Crystal	Symmetry	Case	Theory	Remark	Result
(120) BaGd₇Sc₈O₁₅F surface	Cm	-	r2SCAN	may be polar	surface energy γ 0.82 J/m^2
ScGeO₃	P3̄1m	-	r2SCAN	-	shear modulus of elasticity 53 GPa; tensile modulus 139 GPa
CaMg₃Te₄	P3̄m1	-	r2SCAN+rVV10	-	net magnetization 0.00 μB per atom
TiTa₂	P4₂/mnm	-	r2SCAN	-	bulk modulus 173 GPa
BiS₂	C2/m	-	vdW-DF-cx	-	energy cost of exfoliation per unit area (ΔE_exf) 32.7 meV Å⁻²
W₅ReC₆	P6̄2m	-	r2SCAN	-	net magnetization 0.00 μB per atom
Y10Rh3Pd27	I4	-	r2SCAN	-	calculated density 9.89 g/cm3; energy above the lowest-energy combination of other phases 29 meV atom⁻¹; E_coh 5.03 eV atom⁻¹; N(E_F) 0.47 per eV per atom
Ti₃P₄	R3̄m	-	r2SCAN	-	calculated density 3.80 g/cm3; energy above the lowest-energy combination of other phases 109 meV atom⁻¹; E_coh 4.96 eV atom⁻¹; N(E_F) 0.49 per eV per atom
Mg₉V₂O₁₂	C2/m	-	r2SCAN	-	formation energy per atom -2.87 eV atom⁻¹
Ca₂Sn₂OsO₄(SO₄)₅	P1	-	r2SCANh	the magnetic order is undecided	largest local moment 0.62 μ_B; volume magnetization μ_0M 0.05 T; min(E_non-FM) − E_FM 0.0 meV per magnetic atom
(100) Ta₅WCrC₅ surface	Cmmm	-	r2SCAN	-	surface energy γ 1.91 J/m^2
Na₂DyReO₆	P2₁/c	-	PBE0	4f levels left out	theoretical E_g 3.94 eV
Zn2GaS3I	Pnma	P on S's site	r2SCAN, against HSE06's band edges	-	donor level below the CBM 2.28 eV; depth of the impurity acceptor level above the top of the valence band 1.29 eV; deepest defect level measured from the nearest band edge 1.29 eV
ordered ErW₀.₁₂₅Mo₀.₈₇₅O₃	P2₁/c	-	r2SCAN+U	4f moments left out	net magnetization 0.00 μB per atom
La4Te3S3	Pmc21	(130) surface	r2SCAN+rVV10	-	E_vac − E_VBM 4.55 eV
Ti₂NiAg₂	I4/mmm	-	r2SCAN	-	shear modulus of elasticity 43 GPa; tensile modulus 116 GPa
K2ZnZrSe3S	Cm	-	r2SCAN+rVV10	-	shear modulus of elasticity 22 GPa; tensile modulus 56 GPa
CoIr₃Ga₄	Im3̄m	-	r2SCAN	the magnetic order is undecided	largest local moment 1.24 μ_B; volume magnetization μ_0M 0.07 T; spin polarization ratio at the Fermi energy (absolute value) 30 %; min(E_non-FM) − E_FM 2 meV per magnetic atom
AgZr3Te6	P-31m	-	r2SCAN	-	formation energy per atom -0.93 eV atom⁻¹
Be₁₃C₅N₂	C2	-	r2SCANh	-	volume 6.7 Å³/atom
Fe2Co2GaTe	P-6	double counting: fixed, kelvin: 600	r2SCAN+DMFT at 600 K with a fixed double counting, paramagnetic	-	DMFT spectral gap in the paramagnetic state 0.0 eV; largest screened local moment along one axis from paramagnetic DMFT 2.07 μ_B; maximum root-mean-square z component of the instantaneous local moment in DMFT 2.48 μ_B
Ir2GaAl	P4/mmm	-	r2SCAN	-	theoretical E_g 0.00 eV
cesium-intercalated graphite (CsC₈)	P6₂22	-	r2SCAN	-	bulk modulus 104 GPa
Na₅TlC₁₂(BH₄)₂	P2₁/m	-	r2SCAN+rVV10	-	shear modulus of elasticity 45 GPa; tensile modulus 107 GPa
HgGaS₂Cl	Pca2₁	-	r2SCAN+rVV10	-	volume 24.5 Å³/atom
V₃ON₃	I4̄	no spin	r2SCAN	-	calculated density 5.27 g/cm3; E_coh 5.87 eV atom⁻¹; N(E_F) 0.493 per eV per atom
(010) Ba₂Ca₃C₃P₂ surface	Pnma	-	RPBE	-	nitrogen adsorption energy calculated with the RPBE functional 0.62 eV
K₃NaCaCl₆	R3̄c	-	r2SCAN	-	bulk modulus 19 GPa
Au₈Ge₇P₉	Pc	-	r2SCAN	-	volume 19.9 Å³/atom
KSc3S5	Pnma	-	r2SCAN	-	volume 23.1 Å³/atom
ZnSc(PO₄)(SO₄)	I4̄m2	-	r2SCAN	-	formation energy per atom -2.30 eV atom⁻¹
LiMgNiZn₃	P3m1	-	HSE06	-	formation energy per atom -0.17 eV atom⁻¹